DFT results

Crystal; Space group; System; Theory; Remark; E_vac − E_F [eV]
Pd5Zn4Al(110) surface; P4/mmm, No. 123; 8.6 Å slab; r2SCAN meta-GGA; -; 4.7
WRu3CoSi5(110) surface; P4mm, No. 99; 6.2 Å slab; GGA-PBEsol; doubtful: the k-mesh, or the interpolation on it, may be too coarse; 4.9
Ba2ZnIn(110) surface; Fm-3m, No. 225; 8.7 Å slab; GGA-PBEsol; -; 2.8
V2CS2; P-3m1, No. 164; atomically thin sheet, 2 layers thick; HSE06+D3(BJ); -; 5.6